Computed values

According to r²SCAN, NdNi2Cd20 [Fd-3m] (remark: 4f moments left out) has a net magnetic moment μ of 0.0 Bohr magnetons per atom.
At the r2SCAN+U level, β-Fe2Mo3O12 shows a net magnetic moment μ of 0.0 Bohr magnetons per atom.
At the r²SCAN level, LiSc3Ga4 [I4/mmm] shows a net magnetic moment μ of 0.0 Bohr magnetons per atom.
According to r²SCAN, Sr4Zn3Si [Pmm2] has a net magnetic moment μ of 0.0 Bohr magnetons per atom.
According to HSE, BiMn2O5 [Pbam, #55] has a net magnetic moment μ of 0.0 Bohr magnetons per atom.
According to r²SCAN, Ba2Si5N8 [Pmn2_1, #31] has a net magnetic moment μ of 0.0 Bohr magnetons per atom.
At the r²SCAN level, scheelite-type NaReO4 shows a net magnetic moment μ of 0.0 Bohr magnetons per atom.
According to r2SCAN+U, K2Cu3Ge5O14 [P-1, #2] has a net magnetic moment μ of 0.0 Bohr magnetons per atom.
According to HSE, SrLaMnSbO6 [Pc, #7] has a net magnetic moment μ of 0.0 Bohr magnetons per atom.
According to r2SCAN+U, α-MnMoO4-type CrVO4 [C2/m, #12] has a net magnetic moment μ of 0.0 Bohr magnetons per atom.
According to r²SCAN, Ti4Mn3Pt [Im-3m] has a net magnetic moment μ of 0.4 Bohr magnetons per atom.
According to r²SCAN, Li3Rh2Sn3 [R3m, #160] has a net magnetic moment μ of 0.0 Bohr magnetons per atom.
At the r2SCAN+rVV10 level, Ca5Sb3 [P6_3/mcm, #193] (remark: the magnetic order is undecided) shows a net magnetic moment μ of 0.1 Bohr magnetons per atom.
According to r2SCAN+D4, trigonal Ge2Sb2Te5 has a net magnetic moment μ of 0.0 Bohr magnetons per atom.
At the r²SCAN level, ThMo2Si2C [P4/mmm, #123] shows a net magnetic moment μ of 0.0 Bohr magnetons per atom.
At the OFR2 level, A15 Mo3Sn [Pm-3n, #223] shows a net magnetic moment μ of 0.0 Bohr magnetons per atom.
At the r²SCAN level, Ca2NiIrO6 [P2_1/c, #14] shows a net magnetic moment μ of 0.0 Bohr magnetons per atom.
According to r2SCAN+rVV10, ScRhTe [F-43m, #216] has a net magnetic moment μ of 0.0 Bohr magnetons per atom.
According to revTPSS, Fe5B2 [Cmmm, #65] has a net magnetic moment μ of 1.5 Bohr magnetons per atom.